Simulation summary

We ran r2SCAN with half a core hole on an O atom (neighbours Zn at 1.91 Å (which has 4 O), Zn at 1.92 Å (4 O), Zn at 1.97 Å (4 O), Zn at 2.08 Å (4 O)) in a-InGaZnO4 model prepared by cooling at 270 K/ps (defect-free, quenched sample 2, 1 eV broadening, energy scale calibrated to ZnO's measured peak) (remark: such values missed their lab check; a learned potential made the glass) and found that its leading-edge position of the O K-edge XAS at σ_abs = 0.25 Mb is 532.15 eV, its centre of gravity of the oxygen K-edge X-ray absorption spectrum over 528–548 eV is 538.80 eV, its location of the 1st of 3 maxima in the O K-edge absorption cross-section is 535.1 eV, its photon energy of O K-edge absorption peak 2 of 3 is 537.9 eV and its E_peak (O K-edge absorption, peak 3 of 3) is 545.4 eV.

We ran transition-state theory on r2SCAN+rVV10 on (cyclopentadienyl)tris(dimethylamido)hafnium adsorbed on a full inhibitor layer of trimethylamine (bound by NMe3 → C3H8N* + ½ H2; 3.2 per nm²), less one molecule per cell, on Ru (0001), bare (1.57 nm² cell, gas at 10 Pa) (remark: not checked against measurements; with estimated vibrations) and found that its log10(θ) at adsorption-desorption equilibrium for the intact molecule, 250 °C, reactions ignored is -5.8.

When MoO2Cl2 adsorbed on a full inhibitor layer of bis(dimethylamino)dimethylsilane (bound by SiMe2(NMe2)2 + H* → SiC4H12N* + C2H7N; 2.1 per nm²), less one molecule per cell, on a-SiO2 (4.1 OH/nm²) (1.45 nm² cell) is calculated with transition-state theory on HSE06-D3(BJ)//r2SCAN+rVV10 (remark: not checked against measurements; a better pose may have been missed; one patch of a glass that a learned potential made; the reference layer relaxed to a lower form; the slab has a lower form; with estimated vibrations), the Arrhenius activation energy for molecular desorption (400 °C) is 0.70 eV, the lg(k_des/s⁻¹), molecular desorption, T = 250 °C is 11.2 and the lg(k_des/s⁻¹), molecular desorption, T = 400 °C is 12.7.

We ran r2SCAN+rVV10 on the reaction InMe3 → InMe2* + Me* (InMe3 = trimethylindium) on a-HfO2 (6.7 OH/nm²) (1.19 nm² cell) (remark: not checked against measurements; one patch of a glass that a learned potential made) and found that its energy change of reaction from isolated reactants to adsorbed products is -1.05 eV.

We ran RPBE on complex of one Re atom on an Al site and one Al vacancy in Re2Al (I4/mmm) (remark: not checked against measurements) and found that its binding energy Eb (isolated defects minus complex) for Al vacancy and Re on Al's site is 0.22 eV.

We ran r2SCAN+rVV10 on ethanol adsorbed on clean Mo(110) (coverage 0.89 per nm², intact) and found that its net QTAIM charge of the adsorbate is -0.04 e and its work function change upon adsorption is -0.94 eV.

We ran rev-vdW-DF2//r2SCAN+rVV10 on the ligand transfer F* + HCOOH → HCOO* + HF, which hands HCOO to the added Al atom (originally bonded to 5 F) on α-AlF3(01-12) with one added AlF3 unit (1.92 nm² cell) (remark: not checked against measurements) and found that its pre-reaction adsorption energy, negative for a bound state is -1.88 eV, its ΔE from separated reactants to adsorbed products, prior to desorption is -0.85 eV and its ΔEr between separated reactants and separated products, surface in its lowest-lying structure found is -0.20 eV.